{"formula": "EuSnSi3O9", "sg": "P-6c2, #188", "xc": "r2SCAN", "V/N [Å^3/atom]": 13}
{"formula": "TlCaGeCl5", "sg": "C2/c, #15", "xc": "r²SCAN+rVV10", "V/N [Å^3/atom]": 30}
{"formula": "PrPtSn", "sg": "Pnma, #62", "xc": "r2SCAN", "V/N [Å^3/atom]": 24}
{"formula": "TaZnGa2", "sg": "P4/mmm, #123", "xc": "r2SCAN", "V/N [Å^3/atom]": 15}
{"formula": "Ca2LaAgF8", "sg": "I4/mmm, #139", "xc": "r2SCAN", "V/N [Å^3/atom]": 15}
{"formula": "SnTc2F8", "sg": "C2/m, #12", "xc": "r²SCAN+rVV10", "V/N [Å^3/atom]": 14}
{"formula": "Rh5Zn2Sn", "sg": "I4/mmm, #139", "xc": "r2SCAN", "V/N [Å^3/atom]": 14}
{"formula": "YAu2Sn", "sg": "P63/mmc, #194", "xc": "r2SCAN", "V/N [Å^3/atom]": 22}
{"formula": "AgCuCl4", "sg": "C2/c, #15", "xc": "r²SCAN+U+rVV10", "V/N [Å^3/atom]": 23}
{"formula": "Hf4InC2Se", "sg": "P-6m2, #187", "xc": "r2SCAN", "V/N [Å^3/atom]": 17}
{"formula": "BaLa2F8", "sg": "C2/m", "xc": "r2SCAN", "V/N [Å^3/atom]": 15}
{"formula": "ZrTaCN", "sg": "R3m, #160", "xc": "r2SCAN", "V/N [Å^3/atom]": 12}